DFT results

crystal  symmetry  case  theory  remark  result
In2Ga5AlP8  No. 156  neutral antisite In on the Ga sublattice (site 3 of 5), periodic cell with 48 atoms  r²SCAN  -  mean radial displacement of the defect's first coordination shell (positive outward) 0.143 Å; max. displacement of host atoms 0.172 Å
La8Ge5As  No. 82  neutral La vacancy (site 2 of 2), 28-atom supercell, referenced to the pure elements  HSE  doubtful: it includes the strain energy of another functional's geometry  E_f 2.9 eV